Calculated properties

SiO<sub>2</sub>(101) (α-cristobalite, 4.9 single silanols/nm²), gain peak (mostly the O-H stretch of OH bonded to Ru) in the infrared difference spectrum (after less before, reacting groups only, field normal to the surface, 20 cm-1 line width) of the step O-Ru(C5H5)(CO)2* + H2O → O-Ru(OH)(CO)2* + CpH (earlier: RuCpEt(CO)2 binds at O-H and loses Et as C2H6), in-plane cell area of 1.6 nm²; r2SCAN+rVV10 (remark: such values missed their lab check in r2SCAN+rVV10; the product may have lower forms); harmonic vibrational wavenumber ν̃: 3807 cm^-1